First-principles data

Task: estimate the r²SCAN+rVV10 result for monoclinic CrOsBr8 in P2, #3.
Answer: density 5.31 g/cm³, energy above competing phases 46 meV/atom and cohesive energy 2.93 eV/atom

Task: estimate the DFT (PBEsol) result for hexagonal MgIrB in P6222, #180.
Answer: net moment 0.0 μB per atom

Q: What does DFT (r2SCAN) give for SrNi4O5 in R-3m?
A: The energy of formation is -1.4 eV per atom.

Q: What does DFT (r2SCAN) give for tetragonal UTa4C5 in I4/m, #87?
A: The energy of formation is -0.6 eV per atom.

Task: estimate the r²SCAN+rVV10 result for Cs2SrSnTe4 in I-42m.
Answer: volume 42 Å³ per atom

Q: What does HSEsol give for trigonal KLiGeF6 in P-31c, #163?
A: The net moment is 0.0 μB per atom.

Task: estimate the DFT (r2SCAN) result for CsPd2As2 in P4/mmm.
Answer: net moment 0.1 μB per atom

Task: estimate the r²SCAN+U result for cubic Rb2MnF6 in Fm-3m, #225.
Answer: computed band gap 4.1 eV